First-principles data

Q: What does HSE06 ΔSCF on r2SCAN+rVV10 geometries give for a C atom (in CH4AlO; bonded to 3 H and Al) of the adsorbed product of the step O-AlMe2* + H2O → O-AlMe(OH)* + CH4 (earlier: AlMe3 monomer binds at O-H and loses Me as CH4) on α-cristobalite SiO2(101) surface with 4.9 single silanol groups per nm² (coverage 0.61 per nm²) (remark: not checked against measurements; the product may have lower forms)?
A: The core-level C 1s binding-energy shift (relative to C bonded to 3 H and Al in gaseous AlMe3) is -0.32 eV.

Q: What does PBEsol ΔSCF on r2SCAN+rVV10 geometries give for a surface W atom (bonded to 10 W, and to O and C of the adsorbate; level with the adsorbate-free surface's top heavy atom) beside reacted CoCp(CO)2 (split into C6H5CoO (on W) and CO (on W)) on bare W(110) (coverage 0.88 per nm²) (remark: its lab check passed, but had no case like this; other products may be lower)?
A: The core-level W 4f7/2 binding energy (from the Fermi level, calibrated to one measured line) is 31.47 eV and the core-level W 4f7/2 binding-energy shift (relative to the substrate's own line) is 0.08 eV.

Task: estimate the r2SCAN+rVV10 result for monoclinic (P21/c) Hf0.5Zr0.5O2 with La on 6.25% of the cation sites and Ta on 6.25% of the cation sites (stress-free, one quasi-random Hf14Zr14La2Ta2O64 cell).
Answer: effective coordination number of Ta 6.5, mean bond length of Ta 2.045 Å, effective coordination number of O 3.3 and mean bond length of O 2.136 Å

Q: What does PBEsol on rescaled r2SCAN geometries give for hydrogen trapped by the iridium vacancy in IrAl (Pm-3m) (H next to 1 Ir and 4 Al, including the vacancy's formation, H taken from H2 gas, removed Ir referred to the pure element) (remark: not checked against measurements; the real crystal is probably full of vacancies, unlike this ideal one)?
A: The solution energy (without zero-point energy) is 1.19 eV and the solution energy (with zero-point energy from r2SCAN) is 1.27 eV.

Q: What does r2SCAN+rVV10 give for W_6 cluster on the clean α-MoO3(010) surface (lowest form found, unreacted with the surface) (remark: this method missed its lab check; an atom lies within the surface; may include a change of the surface itself; includes the cost of raising sunken adatoms to the surface; rests on an intact structure that is metastable against reacting with the surface)?
A: The energy to detach one atom as an isolated adatom is -1.68 eV.

Task: estimate the r2SCAN+rVV10 result for the reaction Ru(EtCp)* + H2 → RuH(EtCp)* + H* (with that H on an atom that held the fragment) on O-Ru(EtCp)* on amorphous HfO2 (6.7 OH nm⁻²) formed from Ru(EtCp)2 and O-H* by EtCpH elimination (1.19 nm² cell) (remark: not checked against measurements; one patch of a glass that a learned potential made; the adsorbed molecule has a nearly broken bond; the reference surface relaxed to a lower form).
Answer: activation barrier (from the adsorbed state) 0.76 eV

Task: estimate the ωB97X-D3(BJ) result for the product complex for Si(OCH3)3(CH2CH2CH3) + HOSiH2OSiH2OH → Si(OCH3)2(CH2CH2CH3)(OSiH2OSiH2OH) + CH3OH in the gas phase (singlet; second reactant: a molecular model of a pair of neighbouring silanols; surface modeled: silica).
Answer: Si-O distance (bond that the reaction breaks) 3.78 Å, Si-O Mayer bond order (bond that the reaction breaks) 0.00, H-O distance (bond that the reaction breaks) 2.82 Å, H-O Mayer bond order (bond that the reaction breaks) 0.00, Si-O distance (bond that the reaction forms) 1.63 Å and Si-O Mayer bond order (bond that the reaction forms) 1.16

Q: What does r2SCAN-D4//ωB97X-D3(BJ) (ωB97X-V for some structures) give for the gas-phase reaction Ru(C2H5)Cp(CO)2 + Si(NH2)4 → Ru(NHSi(NH2)3)(C2H5)(CO)2 + CpH (second reactant: a molecular model of an amino group; surface modeled: silicon nitride) (remark: not checked against measurements; the new group bends back onto the metal, which a surface may not allow)?
A: The reaction enthalpy at 298 K is 94.0 kJ/mol.

Task: estimate the PBE0-D3(BJ) result for the gas-phase reaction cyclo[C(CH(CH3)2)CH2CH2CH(CH3)CH2CH] → cyclo[C(CH(CH3)2)CH2CH2CH(CH3)CHCH] + H (remark: not checked against measurements).
Answer: reaction enthalpy at 298 K 330.3 kJ/mol and reaction entropy at 298 K and 1 bar 120 J/(mol K)

Task: estimate the r2SCAN+rVV10 result for the etch step (*Si)3SiCl + MeOH(g) → (*Si)3Si(OCH3) + HCl(g) (MeOH replacing Cl) on (111)-oriented silicon in which every top surface atom carries one Cl atom (1.15 nm² cell).
Answer: zero-point correction to the activation barrier (from the adsorbed state) 0.02 eV, zero-point correction to the transition-state energy (relative to the separated reactants) 0.05 eV, zero-point correction to the adsorption energy before reaction 0.03 eV and zero-point correction to the reaction energy (from the separated reactants to the separated products) -0.10 eV

Q: What does PBEsol at r2SCAN's lattice give for the vacancy-hydrogen pair (V(C)–H(i)) in 4H-carborundum (P63mc) (4H polytype, charge -1, C1 symmetry)?
A: The mean distance from H to 2 Si neighbours (for the defect's H, 96-site cell) is 1.630 Å.

Q: What does r²SCAN give for tetragonal ZrO2:Ce (P42/nmc, Ce at 12.5% of cations) (clamped to the polar phase's (111) plane at 0% biaxial strain, in its own lowest orientation, one quasi-random Zr28Ce4O64 cell) (remark: not checked against measurements)?
A: The shortest edge of the pseudocubic cell is 5.137 Å, the middle edge of the pseudocubic cell is 5.142 Å and the longest edge of the pseudocubic cell is 5.272 Å.